Simulation summary

Formula & Symmetry & System & Theory & Electron affinity [eV] & experimental value \\
\hline
Mn(OH)Cl & Pnma & (101) surface, ending in Cl over Cl, from the bulk band edges & HSE06 & 2.56 & - \\
BiSeBr & Pnma & (001) surface, outermost layer Br, subsurface Bi, from the bulk band edges & HSE06 & 4.76 & - \\
CuAu-ordered GaSb$_{0.5}$As$_{0.5}$ & P$\bar{4}$m2 & (001) surface, outermost layer half a plane of Ga, subsurface As, from the bulk band edges & r²SCAN+rVV10 & 4.34 & - \\
Sc2WO6 & P42/mnm & (001) surface, ending in Sc over 2 O, from the bulk band edges & HSE06 & 1.42 & - \\
Cu$_2$SiSe$_3$ & Cc & (001) surface, outermost layer half a plane of Se, subsurface 2 Cu, from the bulk band edges & r²SCAN & 5.13 & - \\
Ca$_2$V$_2$O$_7$(O$_2$) & C2/c & (110) surface, outermost layer 2 O, subsurface CaO$_2$, from the bulk band edges & r²SCAN & 4.38 & - \\
AlVMoO$_7$ & Pnma & (010) surface, outermost layer half a plane of O, subsurface half a plane of O, AlVMoO$_3$, 2 O, 2 O and AlVMoO$_3$, from the bulk band edges & r²SCAN & 6.25 & - \\
Ca3Cu2Zn2P4 & P-3m1 & (10-11) surface, ending in Ca (out of CaP) over Cu, P (out of CaP) and P, from the bulk band edges & HSE06 & 1.68 & - \\
Ag$_2$Al$_2$Te$_3$S & C2 & (11$\bar{1}$) surface, outermost layer S, subsurface AgAlTe, from the bulk band edges & r²SCAN+rVV10 & 3.98 & - \\
Li4TeO5 & P-1 & (1-13) surface, ending in Li4TeO5 over Li4TeO5, from the bulk band edges & HSE06 & 2.55 & - \\
Ba2VS4 & P21/m & (010) surface, ending in half a plane of S over Ba2VS2 and 2 S, from the bulk band edges & HSE06 & 3.90 & - \\
MgZnSeS & R3m & (10$\bar{1}$4) surface, outermost layer Mg, subsurface SeS, from the bulk band edges & HSE06 & 3.00 & - \\
Ba$_2$FeO$_3$F & P4/nmm & (102) surface, outermost layer half a plane of O, subsurface Fe, half a plane of Ba, O, half a plane of O and F, from the bulk band edges & r²SCAN+U & 1.08 & - \\
CsPb(CO$_3$)F & P$\bar{6}$m2 & (10$\bar{1}$0) surface, outermost layer Cs, subsurface 2 O, from the bulk band edges & HSE06 & -0.55 & - \\
monoclinic La$_2$SiO$_5$ & - & (10$\bar{1}$) surface, outermost layer O, subsurface O and La, from the bulk band edges & r²SCAN & 1.50 & - \\
KVO$_3$ & Pbcm & (120) surface, outermost layer O, subsurface O and O, from the bulk band edges & r²SCAN & 4.30 & - \\
Ta$_2$O$_5$ & Pmmn & (010) surface, outermost layer O, subsurface TaO, from the bulk band edges & HSE06 & 4.09 & Ta2O5 (phase not stated): electron affinity 3.3 eV \\
NaPb$_2$IO$_6$ & P2$_1$/c & (100) surface, outermost layer half a plane of Na, subsurface O, from the bulk band edges & HSE06 & 1.25 & - \\
high-temperature Ru$_2$Ge$_3$ & - & (100) surface, outermost layer Ge, subsurface Ge and 2 Ru, from the bulk band edges & r²SCAN & 4.15 & - \\
W$_2$MoSe$_6$ & P3m1 & (0001) surface, outermost layer Se, subsurface W, Se, Se and Mo, from the bulk band edges & r²SCAN+rVV10 & 3.98 & - \\
La$_2$CrO$_6$ & C2/c & (20$\bar{1}$) surface, outermost layer 2 O, subsurface O, from the bulk band edges & HSE06 & 4.01 & - \\
Li$_4$Ca$_2$MgSi$_2$N$_6$ & C2/m & (20$\bar{1}$) surface, outermost layer Li$_2$Si, subsurface 2 N, from the bulk band edges & HSE06 & -0.81 & - \\
CaV$_2$O$_4$ & C222$_1$ & (001) surface, outermost layer CaO, subsurface O, from the bulk band edges & HSE06 & 0.68 & - \\
MgHfN2 & I41/amd & (001) surface, ending in N over MgHf, from the bulk band edges & HSE06 & 3.01 & - \\
V$_4$Co$_5$Sb$_5$ & I$\bar{4}$ & (110) surface, outermost layer Co, subsurface VSb, from the bulk band edges & HSE06 & 3.63 & - \\
TaVO5 & P21/c & (10-1) surface, ending in O over O, O, V, V, O and TaO3, from the bulk band edges & HSE06 & 6.31 & - \\
Ag2GeS3 & Cc & (010) surface, ending in S over GeS, from the bulk band edges & HSE06 & 4.53 & - \\
ScVO$_3$ & Pnma & (001) surface, outermost layer 2 O, subsurface O, from the bulk band edges & r²SCAN+U & 3.37 & - \\
K$_2$Co(HPO$_3$)$_2$·2H$_2$O & C2/m & (100) surface, outermost layer H, subsurface K, from the bulk band edges & HSE06 & 0.40 & - \\
Ni3Se4O10Cl2 & C2/m & (11-1) surface, ending in Cl over Ni, from the bulk band edges & r²SCAN+U & 3.39 & - \\
Cu$_2$CdSiSeS$_3$ & Cm & (001) surface, outermost layer half a plane of Cu, subsurface SeS, from the bulk band edges & r²SCAN & 3.59 & - \\
Tl2CdSnTe4 & I-42m & (100) surface, ending in 2 Te over Tl2CdSn, from the bulk band edges & r²SCAN+rVV10 & 4.80 & - \\